## clean Ru(0001), bis(ethylcyclopentadienyl)ruthenium adsorbed on a full inhibitor layer of (3-aminopropyl)triethoxysilane (bound by APTES → SiC9H22NO3* + ½ H2; 1.3 per nm²), slab cell with a surface area of 1.57 nm²
transition-state theory on r2SCAN+rVV10 results
remark: not checked against measurements; with estimated vibrations
E<sub>a</sub>(molecular desorption, 250 °C) in the Arrhenius rate law: 0.87 eV
log10 of the pre-exponential for desorption of the adsorbed molecule without reaction, in s⁻¹, at 250 °C: 18.2
log10(k<sub>des</sub>/s⁻¹) for molecular desorption at 150 °C: 7.8
log10(k<sub>des</sub>/s⁻¹) for molecular desorption at 250 °C: 9.9
log10(k<sub>des</sub>/s⁻¹) for molecular desorption at 350 °C: 11.2

## amorphous HfO<sub>2</sub> surface with an OH density of 6.7 nm⁻², (cyclopentadienyl)trimethoxohafnium adsorbed on a full inhibitor layer of (dimethylamino)trimethylsilane (bound by SiMe3(NMe2) + H* → SiC3H9* + C2H7N; 2.5 per nm²), slab cell with a surface area of 1.19 nm²
transition-state theory on HSE06-D3(BJ)//r2SCAN+rVV10 results
remark: not checked against measurements; one patch of a glass that a learned potential made; with estimated vibrations
E<sub>a</sub>(molecular desorption, 250 °C) in the Arrhenius rate law: 0.88 eV
log10(k<sub>des</sub>/s⁻¹) for molecular desorption at 150 °C: 7.9
log10(k<sub>des</sub>/s⁻¹) for molecular desorption at 250 °C: 9.9
log10(k<sub>des</sub>/s⁻¹) for molecular desorption at 350 °C: 11.2

## amorphous Si3N4 with 4.3 NH2 and 4.3 NH per nm², bis(ethylcyclopentadienyl)ruthenium adsorbed on a full inhibitor layer of pinacolborane (bound by HBpin + H* → BC6H12O2* + H2; 1.7 per nm²), less one molecule per cell,, 1.16 nm² cell
transition-state theory on ωB97M-V//r2SCAN+rVV10 results
remark: not checked against measurements; one patch of a glass that a learned potential made; the slab has a lower form; with estimated vibrations
E<sub>a</sub>(molecular desorption, 250 °C) in the Arrhenius rate law: 1.18 eV
log10(k<sub>des</sub>/s⁻¹) for molecular desorption at 150 °C: 4.1
log10(k<sub>des</sub>/s⁻¹) for molecular desorption at 250 °C: 6.9
log10(k<sub>des</sub>/s⁻¹) for molecular desorption at 350 °C: 8.7

## bare W(110), methoxo(methyl)bis(methylcyclopentadienyl)hafnium adsorbed on a full inhibitor layer of aniline (bound by aniline → C6H6N* + ½ H2; 2.7 per nm²), less one molecule per cell,, 1.48 nm² cell
transition-state theory on optB88-vdW//r2SCAN+rVV10 results
remark: not checked against measurements; with estimated vibrations
E<sub>a</sub>(molecular desorption, 250 °C) in the Arrhenius rate law: 1.17 eV
log10(k<sub>des</sub>/s⁻¹) for molecular desorption at 150 °C: 4.8
log10(k<sub>des</sub>/s⁻¹) for molecular desorption at 250 °C: 7.5
log10(k<sub>des</sub>/s⁻¹) for molecular desorption at 350 °C: 9.3

## α-cristobalite SiO2(101) with 4.9 single silanols per nm², (cyclopentadienyl)tris(dimethylamido)hafnium adsorbed, 1.63 nm² cell
transition-state theory on optB88-vdW//r2SCAN+rVV10 results
remark: not checked against measurements
E<sub>a</sub>(molecular desorption, 250 °C) in the Arrhenius rate law: 1.20 eV
log10(k<sub>des</sub>/s⁻¹) for molecular desorption at 150 °C: 5.4
log10(k<sub>des</sub>/s⁻¹) for molecular desorption at 250 °C: 8.2
log10(k<sub>des</sub>/s⁻¹) for molecular desorption at 350 °C: 10.0
log10(k<sub>des</sub>/s⁻¹) for molecular desorption at 450 °C: 11.3

## clean TiN(100), MoO2Cl2 adsorbed on a full inhibitor layer of butanoic acid (bound by nPrCOOH → C4H7O2* + ½ H2; 5.6 per nm²), less one molecule per cell,, slab cell with a surface area of 1.78 nm²
transition-state theory on rev-vdW-DF2//r2SCAN+rVV10 results
remark: not checked against measurements; it binds more strongly between the inhibitors; the adsorbed precursor is ionized, so this holds only at about one per cell; with estimated vibrations
E<sub>a</sub>(molecular desorption, 400 °C) in the Arrhenius rate law: 0.48 eV
log10(k<sub>des</sub>/s⁻¹) for molecular desorption at 250 °C: 11.8
log10(k<sub>des</sub>/s⁻¹) for molecular desorption at 400 °C: 12.9

## (OH + H)/Si(100)-(2×1) (1 OH and 1 H per dimer, all OH on the same side of the row), tricarbonyl(trimethylenemethane)ruthenium adsorbed on a full inhibitor layer of (dimethylamino)trimethylsilane (bound by SiMe3(NMe2) + H* → SiC3H9* + C2H7N; 3.4 per nm²), less one molecule per cell,, slab cell with a surface area of 1.18 nm²
transition-state theory on rev-vdW-DF2//r2SCAN+rVV10 results
remark: not checked against measurements; with estimated vibrations
E<sub>a</sub>(molecular desorption, 250 °C) in the Arrhenius rate law: 0.58 eV
log10(k<sub>des</sub>/s⁻¹) for molecular desorption at 150 °C: 10.6
log10(k<sub>des</sub>/s⁻¹) for molecular desorption at 250 °C: 11.9
log10(k<sub>des</sub>/s⁻¹) for molecular desorption at 350 °C: 12.8

## clean Cu(111), RuO4 adsorbed on a full inhibitor layer of octylphosphonic acid (bound by OctPO3H2 → PC8H18O3* + ½ H2; 5.4 per nm²), less one molecule per cell,, slab cell with a surface area of 1.48 nm²
transition-state theory on rev-vdW-DF2//r2SCAN+rVV10 results
remark: not checked against measurements; it binds more strongly between the inhibitors; the reference layer relaxed to a lower form; with estimated vibrations
E<sub>a</sub>(molecular desorption, 250 °C) in the Arrhenius rate law: 0.34 eV
log10(k<sub>des</sub>/s⁻¹) for molecular desorption at 150 °C: 11.4
log10(k<sub>des</sub>/s⁻¹) for molecular desorption at 250 °C: 12.2
log10(k<sub>des</sub>/s⁻¹) for molecular desorption at 350 °C: 12.7

## amorphous Al<sub>2</sub>O<sub>3</sub> surface with an OH density of 7.2 nm⁻², Mo(CO)6 adsorbed on a full inhibitor layer of octylphosphonic acid (bound by OctPO3H2 → OctPO3H2*; 4.5 per nm²), slab cell with a surface area of 1.11 nm²
transition-state theory on r2SCAN+rVV10 results
remark: not checked against measurements; one patch of a glass that a learned potential made; the reference layer relaxed to a lower form; the slab has a lower form; with estimated vibrations
E<sub>a</sub>(molecular desorption, 250 °C) in the Arrhenius rate law: 0.41 eV
log10 of the pre-exponential for desorption of the adsorbed molecule without reaction, in s⁻¹, at 250 °C: 16.4
log10(k<sub>des</sub>/s⁻¹) for molecular desorption at 150 °C: 11.5
log10(k<sub>des</sub>/s⁻¹) for molecular desorption at 250 °C: 12.5
log10(k<sub>des</sub>/s⁻¹) for molecular desorption at 350 °C: 13.1

## clean Mo(110), AlCl3 adsorbed on a full inhibitor layer of aniline (bound by aniline → C6H6N* + ½ H2; 2.6 per nm²), slab cell with a surface area of 1.54 nm²
transition-state theory on optB88-vdW//r2SCAN+rVV10 results
remark: not checked against measurements; with estimated vibrations
E<sub>a</sub>(molecular desorption, 250 °C) in the Arrhenius rate law: 1.68 eV
log10(k<sub>des</sub>/s⁻¹) for molecular desorption at 150 °C: -3.1
log10(k<sub>des</sub>/s⁻¹) for molecular desorption at 250 °C: 0.7
log10(k<sub>des</sub>/s⁻¹) for molecular desorption at 350 °C: 3.3